Computed values

Q: What does r²SCAN give for CaCu5-type LaCu5 in P6/mmm?
A: The density of states at the Fermi energy is 0.61 per eV per atom.

Q: What does r2SCAN+rVV10 give for Cs2PbGeCl6 in Fm-3m, No. 225?
A: The nearest-neighbour Ge–Cl distance is 2.61 angstrom, the nearest-neighbour Pb–Cl distance is 2.82 angstrom and the nearest-neighbour Cs–Cl distance is 3.84 angstrom.

Task: estimate the r²SCAN result for DyPtIn in P-62m.
Answer: product of resistivity and electron mean free path along the least favourable axis 23.7 ×10⁻¹⁶ Ω m²

Q: What does r²SCAN give for ZrNbFe2 in Fm-3m, No. 225?
A: The imaginary part of the dielectric constant due to interband transitions at 3 eV is 19 and the imaginary part of the dielectric constant due to interband transitions at 5 eV is 14.

Task: estimate the r²SCAN result for YPt2Cu3 in Imm2, No. 44.
Answer: product of resistivity and electron mean free path along the least favourable axis 32.1 ×10⁻¹⁶ Ω m²

Task: estimate the r²SCAN result for LaYAgZn in P4mm, No. 99 (remark: metallic, and in good metals electrons carry most of the heat).
Answer: Pugh's ratio B/G 2.29, vl 3.77 km/s, S-wave velocity VS 1.98 km/s, Debye sound velocity vD 2.21 km/s, Debye temperature (ΘD) 225 K and lower limit of lattice thermal conductivity 0.50 W/mK

Q: What does r²SCAN give for Y6S5 in C2/m, No. 12?
A: The intensity reflection coefficient at 450 nm is 50 %, the intensity reflection coefficient at 550 nm is 65 %, the intensity reflection coefficient at 633 nm is 69 % and the intensity reflection coefficient at 650 nm is 70 %.

Q: What does r2SCAN + SOC give for BaV2SiO8 in C2/m, No. 12?
A: The r2SCAN band gap with spin-orbit coupling is 3.41 eV.

Q: What does r2SCAN+rVV10 give for Ba3Ag2P4 in C2/m?
A: The volume-normalized absorption cross section of a small nanosphere in water (400–700 nm) is 13 μm²/μm³ and the volume-normalized absorption cross section of a small nanosphere in water (700–1350 nm) is 7.9 μm²/μm³.

Q: What does r²SCAN give for Ba3PaZr2O9 in P-3m1?
A: The Ba 5p orbital occupancy per atom is 5.9, the occupied Ba 5p band center relative to the Fermi level is -15.09 eV, the Pa 6d orbital occupancy per atom is 1.5, the occupied Pa 6d band center relative to the Fermi level is -6.53 eV, the Pa 5f orbital occupancy per atom is 1.8 and the occupied Pa 5f band center relative to the Fermi level is -2.88 eV.

Q: What does r2SCAN+rVV10 give for Ba2SnBiAs in P21/m?
A: The plasma energy is 0.66 eV, the root-mean-square Fermi velocity is 2.67 ×10⁵ m/s, the ρ0λ product is 366 ×10⁻¹⁶ Ω m², the minimum plasma frequency is 0.40 eV, the maximum plasma energy ħω_p is 0.89 eV and the ρ0λ along the best axis is 237 ×10⁻¹⁶ Ω m².

Q: What does r2SCAN+U give for Cu3Al2(SeO3)6 in P21/c?
A: The formation energy per atom is -1.3 eV/atom.